Simulation summary

crystal  system  method  remark  NQCC C_Q for ¹⁷O [MHz]
a-GaZnO (Ga:Zn = 1:2)  O atom (bonded to 1 Ga and 3 Zn; 2.54 Å from the defect) at an O vacancy (charge +2; the missing O was bonded to 1 Ga and 2 Zn; nearest metals Zn at 2.3 Å, Zn at 2.6 Å, Ga at 2.9 Å, Zn at 3.1 Å and Zn at 3.1 Å)  LAK on r2SCAN geometries  such values missed their lab check; a learned potential made the glass  -3.03